Ta₂FeCo₃Al₂ (Pn3̄m), neutral vacant iron site (Va_Fe), Fe-rich regime; DFT (r2SCAN); E_f: 0.87 eV